Crystal & Symmetry & Case & Theory & Remark & Strain energy [meV/atom] \\
\hline
In8SnPb & C2/m & -1.6% biaxial strain in the (010) plane & HSE12s & doubtful: the k-mesh, or the interpolation on it, may be too coarse & 2.458 \\